Computed values

As2 Co5 Sn1 (Immm)
functional: optB86b-vdW
magnetization M: 0.15 Bohr magnetons per atom

Ag1 Cu4 Dy1 (F-43m)
functional: r2SCAN
magnetization M: 0.82 Bohr magnetons per atom
experimental value: saturation moment per atom 1.47 μB (AuBe5 type, polycrystal, 4.2 K, extrapolated to infinite field, Faraday magnetization)

wolframite-type NiMoO4
functional: HLE17
magnetization M: 0.33 Bohr magnetons per atom

tetragonal spinel ZnV2O4, at a pressure of 6 GPa
functional: AM05
magnetization M: 0.00 Bohr magnetons per atom